First-principles data

InGaPSb (P3m1), (11$\bar{2}$0) slab, film 6.3 angstroms in thickness by DFT (LDA) -> ionization potential 5.05 eV